Simulation summary

orthorhombic Pb7In16HfO40 (lead indium hafnium oxide) (Fmm2, #42), (1 0 0)-oriented surface | r2SCAN meta-GGA | γ_surf: 0.84 J m-2
anti-Ruddlesden-Popper Sr4Sb2O (I4/mmm), (001) surface | r2SCAN meta-GGA | valence band maximum below the vacuum level: 3.46 eV
monoclinic NaBaAlH6 (sodium barium aluminum hydride) (P21/c, #14) | r2SCAN meta-GGA | calculated density: 2.75 g/cm3 | decomposition energy ΔEd (compound minus competing phases): 3 meV/atom | cohesive energy: 2.71 eV/atom
tetragonal Ce2CoSb4 (cerium cobalt antimonide) (P-4m2, #115) | r2SCAN+rVV10 | cell volume per atom: 26.2 Å³/atom